Task: estimate the GAM result for Pd2NiSn (P4/mmm).
Answer: lowest Γ-point phonon frequency excluding acoustic modes (imaginary reported as negative) 132.5 cm⁻¹

Q: What does HSE give for Ir4Cd3Si (I4/mmm)?
A: The lowest Γ-point phonon frequency excluding acoustic modes (imaginary reported as negative) is 55.12 cm⁻¹.

Task: estimate the GGA-PBEsol result for In4P2BiSb (Pmm2).
Answer: lowest Γ-point phonon frequency excluding acoustic modes (imaginary reported as negative) 27.51 cm⁻¹

Task: estimate the GFN1-xTB (tight binding) result for an atomically thin sheet of WMoS3Se (uniaxially strained in-plane by +2%, normal to a shortest lattice vector).
Answer: lowest Γ-point phonon frequency excluding acoustic modes (imaginary reported as negative) 103.2 cm⁻¹

Task: estimate the rVV10 result for C3S8 (P-1) (at 3 GPa).
Answer: lowest Γ-point phonon frequency excluding acoustic modes (imaginary reported as negative) 51.63 cm⁻¹

Task: estimate the PET-OMat-S (machine-learned potential) result for MnPd9Au2 (P4/mmm).
Answer: lowest Γ-point phonon frequency excluding acoustic modes (imaginary reported as negative) 59.50 cm⁻¹

Q: What does SevenNet-l3i5 (machine-learned potential) give for La4AlSbSe2 (P2/m)?
A: The lowest Γ-point phonon frequency excluding acoustic modes (imaginary reported as negative) is 57.47 cm⁻¹.

Q: What does SevenNet-0 (machine-learned potential) give for Ag5SnSb (P4/mmm) (remark: doubtful: it relaxed to a cell whose proportions differ from the given one's by over 8%)?
A: The lowest Γ-point phonon frequency excluding acoustic modes (imaginary reported as negative) is 51.96 cm⁻¹.

Q: What does GGA-PBEsol give for HfV2N (P4/nmm)?
A: The lowest Γ-point phonon frequency excluding acoustic modes (imaginary reported as negative) is 90.25 cm⁻¹.

Task: estimate the GGA-PBEsol result for zincblende gallium(III) nitride (F-43m) (uniaxial strain ∥ [110]: -2.4%, transverse dimensions constant).
Answer: lowest Γ-point phonon frequency excluding acoustic modes (imaginary reported as negative) 550.3 cm⁻¹, mean clamped-ion dielectric constant 5.840 and mean long-wavelength refractive index 2.417
Measurements on unstrained GaN (zinc blende, F-43m) find an electronic permittivity of 5.35 (single crystal, 300 K) and a refractive index of 2.3 (infrared).

Q: What does SevenNet-l3i5 (machine-learned potential) give for ZnSc2Zr (P4/mmm)?
A: The lowest Γ-point phonon frequency excluding acoustic modes (imaginary reported as negative) is 89.54 cm⁻¹.

Q: What does PET-MAD-S 1.6+D3(BJ) (machine-learned potential) give for Sb2S2Se (R-3m)?
A: The lowest Γ-point phonon frequency excluding acoustic modes (imaginary reported as negative) is 56.87 cm⁻¹.

Q: What does PET-OMat-S (machine-learned potential) give for Sr2AgCd (P2_1/m)?
A: The lowest Γ-point phonon frequency excluding acoustic modes (imaginary reported as negative) is 44.90 cm⁻¹.

Task: estimate the GGA-PBEsol result for Pt2CuAl (Pmmm).
Answer: lowest Γ-point phonon frequency excluding acoustic modes (imaginary reported as negative) 88.17 cm⁻¹

Q: What does GGA-PBEsol give for MgCdHg2Se4 (Pmm2)?
A: The lowest Γ-point phonon frequency excluding acoustic modes (imaginary reported as negative) is 22.86 cm⁻¹.

Q: What does MACE-MPA-0 (machine-learned potential) give for Sr3HfSnO7 (I4mm)?
A: The lowest Γ-point phonon frequency excluding acoustic modes (imaginary reported as negative) is 42.05 cm⁻¹.